Calculated properties

[r2SCAN] Co10Ge3O16 in R-3m: formation energy per atom = -1.35 eV per atom
[PBE] D019 CeAl3: formation energy per atom = -0.41 eV per atom
[r2SCAN+rVV10] Ba2Sc2S5 in Ima2: formation energy per atom = -2.30 eV per atom
[r2SCAN] Mn2Th3N6 in #139: formation energy per atom = -1.36 eV per atom
[r2SCAN+U+rVV10] TlFeO(OH)3 in #1: formation energy per atom = -1.11 eV per atom
[r2SCAN] SrLuMn4P4 in #123: formation energy per atom = -0.90 eV per atom
[HSE06] LiYSiO4 in Pbcn: formation energy per atom = -3.10 eV per atom
[r2SCAN] RbLaCu2O4 in #123: formation energy per atom = -1.81 eV per atom
[r2SCAN] Ca2Cu3GaSb in #194: formation energy per atom = -0.48 eV per atom
[r2SCAN+rVV10] KTaTe3 in Cmc21: formation energy per atom = -0.66 eV per atom
[r2SCAN] LiCuS in #129: formation energy per atom = -0.81 eV per atom
[r2SCAN+D4] (SBrF2)(BF4) in #11: formation energy per atom = -2.08 eV per atom
[r2SCAN+U] CaYMn2O6 in #31: formation energy per atom = -2.81 eV per atom
[r2SCAN] NaMnN2 in #122: formation energy per atom = -0.30 eV per atom
[r2SCAN+rVV10] Ba3Sb2B2Se8 in #12: formation energy per atom = -1.07 eV per atom
[r2SCAN] Rb2LaSbS4 in #8: formation energy per atom = -1.47 eV per atom
[r2SCAN] W2ReOsB2 in #42: formation energy per atom = -0.18 eV per atom
[PBE] BaZnSiO4 in #9: formation energy per atom = -2.54 eV per atom
[r2SCAN] RuBe2 in Amm2, no spin: formation energy per atom = -0.11 eV per atom
[r2SCAN] Sc2NiAl4Si2 in #139: formation energy per atom = -0.60 eV per atom
[r2SCAN] Zr2Cu2Pb in #127: formation energy per atom = -0.23 eV per atom
[r2SCAN] Li3Ta4S8 in P-3m1: formation energy per atom = -1.40 eV per atom
[PBE] TaVRu2 in #225: formation energy per atom = -0.24 eV per atom
[PBE] TiVSi in #129: formation energy per atom = -0.67 eV per atom
[r2SCAN] Lu3PbB in #221: formation energy per atom = -0.54 eV per atom
[PBE] Be2CO4 in #122: formation energy per atom = -1.89 eV per atom
[PBEsol] Li2Ag4O3 in #12: formation energy per atom = -0.70 eV per atom
[r2SCAN] InAlP2 in Pmc21: formation energy per atom = -0.55 eV per atom
[PBE] AgAlSi2S6 in Cc: formation energy per atom = -0.68 eV per atom
[r2SCAN+U] Be2FeAlO4 in #164: formation energy per atom = -2.66 eV per atom
[r2SCAN] Ti3Fe2Os2Si in #166: formation energy per atom = -0.58 eV per atom
[r2SCAN] LiMgAlF6 in P312: formation energy per atom = -3.71 eV per atom